Computed values

Crystal & System & Method & Remark & Mo 3d5/2 core-level binding energy relative to E_F (calibrated against one experimental peak) [eV] & Mo 3d5/2 CLS relative to the substrate component [eV] & Initial-state contribution to the substrate-referenced molybdenum 3d5/2 binding-energy shift [eV] & Mo 3d5/2 core-level shift from the substrate line (final-state part only) [eV] \\
\hline
pristine molybdenum (110) substrate & surface Mo atom (bonded to 10 Mo, and to N and Si of the adsorbate; 0.1 Å above the adsorbate-free surface's top heavy atom) beside reacted SiH3(NEt2) (split into C4H11NSi (on Mo) and 2 × H (on Mo)), 0.89 nm⁻² coverage & r2SCAN ΔSCF on r2SCAN+rVV10 geometries & its lab check passed, but had no case like this; other products may be lower & 227.88 & -0.01 & 0.09 & -0.10 \\